Simulation summary

1. tetragonal Ba5Sb2OS (P4/mmm, No. 123): HSE06 volume 36 Å³/atom
2. trigonal Ti6N (P-31m, No. 162), +1% biaxial strain in the (0001) plane: r²SCAN strain normal to the (0001) plane -0.584 %
3. orthorhombic Ta2Ga5Co (C222, No. 21): PBEsol (remark: doubtful: it relaxed to a cell whose proportions differ from the given one's by over 8%) magnetic moment 0.1 μB/atom
4. cubic perovskite BaNbO3 (Pm-3m, No. 221), at 10 GPa: PBEsol (remark: without LO-TO splitting) highest zone-center phonon 608 cm-1
5. orthorhombic ordered Sn0.4Si0.1Ge0.5 (Imm2, No. 44): GFN1-xTB (tight binding) volume 27 Å³/atom
6. tetragonal CaRuO4 (I41/a, No. 88), +0.5% biaxial strain in the (001) plane: MACE-MPA-0 (machine-learned potential) volume 14 Å³/atom
7. orthorhombic ordered InAs0.8Sb0.2 (Imm2, No. 44): LDA volume 29 Å³/atom
8. tetragonal Ag2CuSiS4 (I-4, No. 82): HSE06 density of states within about 0.2 eV of the Fermi level 0.715 states/eV per atom
9. monoclinic ordered CaCu2Te1.5Se0.5 (Cm, No. 8): DD-r2SCANH calculated band gap 1.7 eV
10. W2CoCu (Pmm2): HSE06 volume 13 Å³/atom
11. hexagonal La3CdAl3Ge2 (P-62m, No. 189): WC density of states within about 0.2 eV of the Fermi level 0.383 states/eV per atom
12. tetragonal Ca2VO4 (I4/mmm, No. 139), on the lattice of Sr2VO4: LDA density of states within about 0.2 eV of the Fermi level 0.326 states/eV per atom, spin polarisation near the Fermi level 80.26 %, largest spin moment on one atom 0.577 μB
13. trigonal MoAlGe (P3212, No. 153): r2SCAN+rVV10 formation energy -0.3 eV/atom
14. tetragonal Cs2MoOF5 (I4mm, No. 107): PBEsol calculated band gap 1.0 eV
15. cubic Pd3Al (Pm-3m, No. 221), on the lattice of Pd3In: r²SCAN (remark: without LO-TO splitting) highest zone-center phonon 178 cm-1
16. Be2GeSiP4 (I-4): MACE-MPA-0 (machine-learned potential) volume 17 Å³/atom